Computed values

Q: What does DFT (PBEsol) give for K2TaNbO6 [P4/mmm, #123] (remark: doubtful)?
A: The hole effective mass (harmonic mean over directions) is 1.456 m₀.

Q: What does r2SCAN+rVV10 give for WMo3S8 [Imm2] (remark: doubtful)?
A: The conduction-band effective mass is 0.60 m₀.

Task: estimate the DFT-LDA result for Li2Cl3 [R-3c] (on the lattice of Ag2Cl3).
Answer: mean nearest-neighbor separation 2.518 Å and average of the 6 shortest interatomic distances from the Li site 2.583 Å

Q: What does PBE+U give for Eu4CoSn12 [Im-3m, #229]?
A: The magnetic moment is 1.7 μ_B/atom.

Task: estimate the PET-MAD-S 1.6 (machine-learned potential) result for CuAu-ordered InGaSb2 [P-4m2] (-4.5% biaxial strain in the (110) plane).
Answer: elastic strain energy 28.97 meV per atom and average in-plane stress (tensile positive) -3.375 GPa

Q: What does DFT (PBEsol) give for natroxalate (NaCO2) (+0.5% uniaxial strain along [010])?
A: The elastic strain energy is 0.047 meV per atom and the applied uniaxial stress (σ > 0 for tension) is 0.387 GPa.

Task: estimate the r2SCAN+D3(BJ) result for W4S3Se5 [Cm, #8] (Cm order with 45% unlike pairs).
Answer: ρ 8.647 g/cm^3, mean nearest-neighbor separation 2.456 Å, unit-cell edge length a 26.35 Å, unit-cell edge length b 3.249 Å, c 5.625 Å and angle between the a and c axes of the conventional cell 102.0 degrees

Q: What does r2SCAN meta-GGA give for a sheet of GeSnSe4 (on the lattice of ZrSnSe4)?
A: The ionization potential (IP) is 6.1 eV.